{"formula": "NaAsS2", "sg": "Pm", "xc": "PBEsol", "average As-site bond length (3 nearest neighbors) [Å]": 2.343}
{"formula": "As", "sg": "C2/m", "xc": "r2SCAN+D3(BJ)", "average As-site bond length (3 nearest neighbors) [Å]": 2.513}